Calculations on the initial uptake of bis(cyclopentadienyl)dihydridomolybdenum after the inhibitor butanethiol (100 Pa; a layer with a one-molecule gap in each cell wherever it stays) on bare TiN(100) vs. amorphous SiO2 (4.1 OH nm⁻²) (10 Pa precursor partial pressure) with transition-state theory on r²SCAN+rVV10 (no better than guessing on published processes) (remark: this method missed its lab check on sticking probabilities; first steps on ideal surfaces, not a film's selectivity; one patch of a glass that a learned potential made; the limits are for a further step that takes 1 s or no time; the slab has a lower form; this approach missed its lab check on selectivity; uptake on SiO2 may be too high; uptake on TiN(100) is rough) yield a lower limit of log10 of the uptake rate on TiN(100) over that on SiO2 at 150 °C of -42.0, a lower limit of log10 of the uptake rate on TiN(100) over that on SiO2 at 250 °C of -30.2, a lower limit of log10 of the uptake rate on TiN(100) over that on SiO2 at 350 °C of -23.6, an upper limit of the common logarithm of the ratio of the uptake rate on the (100) surface of TiN to that on SiO2 at 150 °C of -24.4, an upper limit of the common logarithm of the ratio of the uptake rate on the (100) surface of TiN to that on SiO2 at 250 °C of -19.8 and an upper limit of the common logarithm of the ratio of the uptake rate on the (100) surface of TiN to that on SiO2 at 350 °C of -16.7.